Formula; Space group; System; Method; Remark; Result
Al(110) slab, initially bare, with Cl surface coverage of 17.8 atoms per square nanometre; -; reaction HCl(g) → Cl(surface) + 1/2 H2(g), 0.90 nm² slab cell; rev-vdW-DF2//r2SCAN+rVV10; "r2SCAN+rVV10 missed its lab check; a rebuilt layer, which a real surface needn't reach"; cumulative average reaction energy up to this coverage, starting from zero -1.34 eV
a-HfO2 with an OH site density of 6.7 sites/nm²; -; "HfCl4 adsorbed on a full inhibitor layer of pyrrole (bound by pyrrole + OH* → C4H4N* + H2O; 3.3 per nm²), A = 1.19 nm², P = 10 Pa"; transition-state theory on optB88-vdW//r2SCAN+rVV10; "not checked against measurements; one patch of a glass that a learned potential made; with estimated vibrations"; base-10 logarithm of the equilibrium fractional coverage of the intact adsorbate at 250 °C, without reactions -4.5
AlH(CH3)I(ads) → AlH(CH3)(ads) + I(ads) on Al-terminated θ-phase CuAl2(001); -; -; harmonic transition-state theory on r2SCAN+rVV10//rev-vdW-DF2; "the same calculation in rev-vdW-DF2 missed its lab check on barriers; an earlier saddle may be higher"; "base-10 logarithm of the forward reaction rate constant in s⁻¹ at 200 °C 9.4; base-10 logarithm of the forward reaction rate constant in s⁻¹ at 300 °C 9.9; base-10 logarithm of the forward reaction rate constant in s⁻¹ at 400 °C 10.3; log10 of the reverse rate coefficient in s⁻¹ per surface site at 300 °C, for unit coverages of the reacting species 10.3; log10 of the reactive sticking coefficient at 300 °C 0.0"
ordered Hf0.5Zr0.5O2; Pc, #7; pair made of a substitutional N impurity at the O site and a substitutional F impurity at the O site, orthorhombic (polar), (001) planes occupied alternately by Hf and Zr, defect charge +2, O site with CN = 3, C1 local symmetry; HSE06 at r2SCAN's lattice; the structure may be metastable in r2SCAN; "N–O bond length at the defect 1.508 Å; average F–Hf bond length over 2 bonds to the defect F 2.200 Å"
pristine Cu(111); -; "reaction [C4H4N]* + HfCp(NMe2)3 → NMe2* + [C4H4N]Hf(C5H5)(NMe2)2* (HfCp(NMe2)3 = (cyclopentadienyl)tris(dimethylamido)hafnium) at a full inhibitor layer of pyrrole (bound by pyrrole → C4H4N* + ½ H2; 4.0 per nm²), in-plane cell area 1.48 nm²"; r2SCAN+rVV10; "not checked against measurements; from a constrained structure, not a true saddle"; "TS energy relative to separated reactants 0.98 eV; activation barrier relative to the adsorbed state 1.90 eV"
the gas-phase dissociative ionization e⁻ + HfCl4(OMe2) → HfCl3(OMe2) + Cl⁺ + 2 e⁻; -; -; PBE0-D3(BJ)//ωB97X-D3(BJ); not checked against measurements; thermodynamic threshold energy at 0 K 18.04 eV
bcc Mo(110) / Al3-terminated C15 Al2La(111) junction; -; ordered bottom → top, 12:3 lateral supercell, strained ≤2.7%, close-packed directions in parallel; r2SCAN meta-GGA; an idealized interface; "interlayer spacing between the lower Mo and the upper Al2La 2.13 Å; nearest-neighbor Mo-Al separation between the lower Mo and the upper Al2La 2.59 Å; nearest-neighbor Mo-La separation between the lower Mo and the upper Al2La 3.73 Å"
ordered PbZr0.5Ti0.5O3; R3m, #160; substitutional Bi impurity at the Pb site, at the 3a Wyckoff position, CN = 9 (O), d_avg = 2.77 Å, Δμi = 0 for all exchanged species, referenced to the pure elements; HSE06 hybrid DFT; "a lower state may be missing; not checked against measurements"; "E_form (EF at midgap) 0.28 eV; most stable charge state with the Fermi level at midgap 1 e; defect formation energy ΔHD,q (q = +1, EF = EV) -1.68 eV"
diffusion of the interstitial C along the Σ5 (310)[001] symmetric tilt grain boundary in CsCl-type NiAl; -; -; RPBE; not checked against measurements; "migration barrier Em, [001] direction 0.42 eV; migration barrier Em, [1-30] direction 1.53 eV; lowest-direction migration energy relative to bulk 0.01 eV; migration barrier in the easiest direction minus the bulk's, plus the segregation energy -1.56 eV"
CH3CH2CH adsorbed on Si-terminated Mo3Si(110); -; -; rev-vdW-DF2; this method missed its lab check; formation energy ΔEf with respect to gaseous CH4 and H2 2.01 eV
a-Al2O3 with an OH site density of 7.2 sites/nm²; -; reaction O-H* + SiH3Cl → O-SiH2Cl* + H2, in-plane cell area 1.11 nm²; r2SCAN+rVV10; "this method missed its lab check on barriers; a higher saddle may lie on the way; includes a surface proton's move; one patch of a glass that a learned potential made; other bonds change too; the slab has a lower form"; activation barrier relative to the adsorbed state 1.08 eV
AlCl3 adsorbed on Si(111), with one CH3 on each top Si atom; -; coverage 0.87 per nm², intact; rev-vdW-DF2//r2SCAN+rVV10; "not checked against measurements; counts from the monomer, though the vapour can be largely dimers"; adsorption energy E_ads (negative = exothermic) -0.49 eV